Calculated properties

compound; system; functional; remark; result
a-InGaZnO4 (cooled at 3 K/ps) with interstitial Cl; Fermi level at the conduction band edge, relative to ½Cl2; DD-PBE0; "a learned potential made the glass; not checked against measurements"; site-to-site standard deviation of the formation energy in charge state -1 0.35 eV
interstitial hydrogen in amorphous indium gallium oxide (In:Ga = 1:1); Fermi level at the conduction band edge, relative to ½H2; HSE06; "a learned potential made the glass; not checked against measurements; some of its traps are shallow in r2SCAN, and may ionise in a larger cell"; site-to-site standard deviation of the formation energy in charge state -1 0.40 eV
two H at a single O vacancy site in amorphous Ga Zn oxide with Ga and Zn in the atomic ratio 1:5; EF at the CBM, chemical potentials referenced to ½O2 and ½H2; r²SCAN; "a learned potential made the glass; not checked against measurements"; "site-to-site standard deviation of the formation energy in charge state +2 0.33 eV; site-to-site standard deviation of the formation energy in charge state 0 0.57 eV"
a-InGaZnO (In:Ga:Zn = 3:2:1) with one O atom replaced by Cl; EF at the CBM, chemical potentials referenced to ½Cl2 and ½O2; r²SCAN; "a learned potential made the glass; not checked against measurements"; site-to-site standard deviation of the formation energy in charge state +1 0.63 eV
missing oxygen atom in amorphous In-Ga oxide with an In-to-Ga atomic ratio of 3:1; Fermi level at the conduction band edge, relative to ½O2; r²SCAN; "a learned potential made the glass; not checked against measurements; some of its traps are shallow in r2SCAN, and may ionise in a larger cell"; site-to-site standard deviation of the formation energy in charge state 0 0.39 eV
missing oxygen atom in amorphous In-Ga oxide with an In-to-Ga atomic ratio of 1:2; Fermi level at the conduction band edge, relative to ½O2; HISS; "a learned potential made the glass; not checked against measurements; some of its traps are shallow in r2SCAN, and may ionise in a larger cell"; site-to-site standard deviation of the formation energy in charge state 0 0.44 eV
a-InGaZnO (In:Ga:Zn = 2:2:1) with one O atom replaced by N; EF at the CBM, chemical potentials referenced to ½N2 and ½O2; HSE06 (relaxed in HSE06); "a learned potential made the glass; not checked against measurements, and a related check on crystals missed"; "site-to-site standard deviation of the formation energy in charge state +1 0.39 eV; site-to-site standard deviation of the formation energy in charge state 0 0.19 eV; site-to-site standard deviation of the formation energy in charge state -1 0.31 eV"
H_i in a-In2O3; Fermi level at the conduction band edge, relative to ½H2; r²SCAN; "a learned potential made the glass; not checked against measurements"; "site-to-site standard deviation of the formation energy in charge state +1 0.25 eV; formation energy standard deviation across sites (charge -1, -1 state restricted to the hydride) 0.29 eV"
interstitial H in amorphous Ga-Zn oxide (Ga:Zn = 1:2); Fermi level at the conduction band minimum, against ½H2; DD-PBE0; "a learned potential made the glass; not checked against measurements"; "site-to-site standard deviation of the formation energy in charge state +1 0.25 eV; formation energy standard deviation across sites (charge -1, -1 state restricted to the hydride) 0.28 eV"
two H at a single O vacancy site in amorphous In Zn oxide with In and Zn in the atomic ratio 1:5; EF at the CBM, chemical potentials referenced to ½O2 and ½H2; r²SCAN; "a learned potential made the glass; not checked against measurements"; "site-to-site standard deviation of the formation energy in charge state +2 0.41 eV; site-to-site standard deviation of the formation energy in charge state 0 0.37 eV"
a-InGaZnO (In:Ga:Zn = 1:3:6) with one O atom replaced by Cl; EF at the CBM, chemical potentials referenced to ½Cl2 and ½O2; HISS; "a learned potential made the glass; not checked against measurements; some of its traps are shallow in r2SCAN, and may ionise in a larger cell"; site-to-site standard deviation of the formation energy in charge state -1 1.1 eV
interstitial F in amorphous In-Ga-Zn oxide (In:Ga:Zn = 2:1:2); Fermi level at the conduction band minimum, against ½F2; HSE06 (relaxed in HSE06); "a learned potential made the glass; not checked against measurements"; site-to-site standard deviation of the formation energy in charge state -1 0.23 eV
N on O's site in amorphous In-Ga-Zn oxide (In:Ga:Zn = 4:2:3); Fermi level at the conduction band minimum, against ½N2 and ½O2; HISS; "a learned potential made the glass; not checked against measurements, and a related check on crystals missed; a single hole may be bound too weakly"; site-to-site standard deviation of the formation energy in charge state 0 0.26 eV
a-InGaZnO (In:Ga:Zn = 2:3:1) with one O atom replaced by F; EF at the CBM, chemical potentials referenced to ½F2 and ½O2; HISS; "a learned potential made the glass; not checked against measurements"; site-to-site standard deviation of the formation energy in charge state +1 0.51 eV
a-InGaZnO (In:Ga:Zn = 1:2:1) with one O atom replaced by Cl; EF at the CBM, chemical potentials referenced to ½Cl2 and ½O2; HISS; "a learned potential made the glass; not checked against measurements; some of its traps are shallow in r2SCAN, and may ionise in a larger cell"; site-to-site standard deviation of the formation energy in charge state -1 0.72 eV
Cl on O's site in amorphous In-Ga-Zn oxide (In:Ga:Zn = 2:1:1); Fermi level at the conduction band minimum, against ½Cl2 and ½O2; HSE06 (relaxed in HSE06); "a learned potential made the glass; not checked against measurements; some of its traps are shallow in r2SCAN, and may ionise in a larger cell"; site-to-site standard deviation of the formation energy in charge state -1 0.60 eV
a-InGaZnO (In:Ga:Zn = 3:1:1) with one O atom replaced by N; EF at the CBM, chemical potentials referenced to ½N2 and ½O2; DD-PBE0; "a learned potential made the glass; not checked against measurements, and a related check on crystals missed; a single hole may be bound too weakly"; site-to-site standard deviation of the formation energy in charge state 0 0.29 eV
interstitial H in amorphous Ga-Zn oxide (Ga:Zn = 1:1); Fermi level at the conduction band minimum, against ½H2; HSE06; "a learned potential made the glass; not checked against measurements; some of its traps are shallow in r2SCAN, and may ionise in a larger cell"; site-to-site standard deviation of the formation energy in charge state -1 0.31 eV
H_i in a-In-Ga-Zn-O (In:Ga:Zn = 4:1:1); Fermi level at the conduction band edge, relative to ½H2; r²SCAN; "a learned potential made the glass; not checked against measurements; some of its traps are shallow in r2SCAN, and may ionise in a larger cell"; site-to-site standard deviation of the formation energy in charge state -1 0.37 eV
an O vacancy in amorphous In-Zn oxide (In:Zn = 1:1); Fermi level at the conduction band minimum, against ½O2; DD-PBE0; "a learned potential made the glass; not checked against measurements; some of its traps are shallow in r2SCAN, and may ionise in a larger cell"; site-to-site standard deviation of the formation energy in charge state 0 0.37 eV
O vacancy holding one H in amorphous In-Zn oxide (In:Zn = 2:1); EF at the CBM, chemical potentials referenced to ½O2 and ½H2; HISS; "a learned potential made the glass; not checked against measurements; some of its traps are shallow in r2SCAN, and may ionise in a larger cell"; site-to-site standard deviation of the formation energy in charge state -1 0.76 eV
O vacancy holding one H in amorphous In-Zn oxide (In:Zn = 5:1); EF at the CBM, chemical potentials referenced to ½O2 and ½H2; HSE06; "a learned potential made the glass; not checked against measurements"; site-to-site standard deviation of the formation energy in charge state +1 0.30 eV
a-InGaZnO (In:Ga:Zn = 1:1:2) with one O atom replaced by Cl; EF at the CBM, chemical potentials referenced to ½Cl2 and ½O2; HISS; "a learned potential made the glass; not checked against measurements"; site-to-site standard deviation of the formation energy in charge state +1 0.45 eV
an O vacancy holding one H in amorphous In-Ga-Zn oxide (In:Ga:Zn = 5:1:6); Fermi level at the conduction band minimum, against ½O2 and ½H2; r²SCAN; "a learned potential made the glass; not checked against measurements"; site-to-site standard deviation of the formation energy in charge state +1 0.28 eV